Computed values

According to r2SCAN+rVV10, mixed H/I-terminated Si(100)-(2×1), made from the one-H-per-dimer-atom surface by replacing 5.1 H per nm² with I (periodic surface cell, 1.18 nm² in area) (remark: from a provisional projection) has a mean ICOHP per I-Si bond, added I with 1 Si neighbors of -5.51 eV and a mean ICOBI per I–Si bond, added I with 1 Si neighbours of 0.97.